DFT results

crystal; case; method; remark; ΔG°(25 °C) [kJ mol⁻¹]
the aqueous conversion of [Zn(C2H6O7P2)(H2O)4] (octahedral, singlet, ligand bound by 2 phosphoryl O, protonated at alcohol O and phosphoryl O ×2) to [Zn(C2H6O7P2)(H2O)4] (trigonal bipyramidal, singlet, ligand bound by 1 phosphoryl O, protonated at alcohol O and phosphoryl O ×2); ligand, in any protonation state: 1-hydroxyethane-1,1-diphosphonate; ωB97M-V/SMD//B3LYP-D4 with no outer waters; not checked against measurements; 21.3
the aqueous conversion of [WO2(C6H4NO2)(OH)2]⁻ (distorted octahedral, singlet, ligand bound by 1 carboxyl O and 1 ring N) to [WO3(C6H4NO2)]⁻ (trigonal bipyramidal, singlet, ligand bound by 1 carboxyl O and 1 ring N); "balanced by liquid water; ligand, in any protonation state: picolinate"; PBE0-D3(BJ)/SMD//B3LYP-D4 with no outer waters; not checked against measurements; 5.8